DFT results

r2SCAN meta-GGA predicts that orthorhombic IrSn2Y (Cmcm) (remark: metallic, and in good metals electrons carry most of the heat) has a Pugh's ductility index (B/G) of 2.91, a P-wave velocity VP of 3.97 km/s, a transverse wave speed cT of 1.93 km/s, an average elastic wave velocity vm of 2.17 km/s, a ΘD of 231 K and a minimal lattice thermal conductivity (k_min) of 0.56 W/(m K).

r2SCAN meta-GGA predicts that orthorhombic Bi4Ti3Y (Fmmm) has a reflectance at a wavelength of 450 nm of 48 %, a reflectance at a wavelength of 550 nm of 52 %, a reflectance at a wavelength of 633 nm of 55 % and a reflectance at a wavelength of 650 nm of 55 %.

r2SCAN meta-GGA predicts that K2(ClF4)(HF2) (P-1) has an average Bader volume per K atom of 19.4 Å³, an average Bader volume per H atom of 0.9 Å³, an average Bader volume per Cl atom of 15.4 Å³ and an average Bader volume per F atom of 15.6 Å³.

r2SCAN meta-GGA gives SrCuIn (P21/m) an abs. cross section per particle volume (small sphere in water, 400–700 nm) of 24 μm²/μm³ and an abs. cross section per particle volume (small sphere in water, 700–1350 nm) of 6.2 μm²/μm³.

r2SCAN meta-GGA gives Rb2EuNb2O7 (I4/mmm) a formation enthalpy of -2.86 eV atom⁻¹.

r2SCAN+rVV10 gives orthorhombic AsCaSbSrZn (Cmc21) a Pugh's ductility index (B/G) of 1.44, a P-wave velocity VP of 4.38 km/s, a transverse wave speed cT of 2.63 km/s, an average elastic wave velocity vm of 2.91 km/s, a ΘD of 290 K and a minimal lattice thermal conductivity (k_min) of 0.60 W/(m K).

r2SCAN meta-GGA gives hexagonal RhSe2Zr6 (P-62m) (remark: metallic, and in good metals electrons carry most of the heat) a Pugh's ductility index (B/G) of 2.00, a P-wave velocity VP of 5.35 km/s, a transverse wave speed cT of 2.93 km/s, an average elastic wave velocity vm of 3.27 km/s, a ΘD of 359 K and a minimal lattice thermal conductivity (k_min) of 0.85 W/(m K).

r2SCAN meta-GGA predicts that Sc2CoIr3Si4 (P-4m2) has a Co quadrupolar coupling constant CQ (absolute value) of 17.2 MHz and a highest ν_NQR(Co) of 3.68 MHz.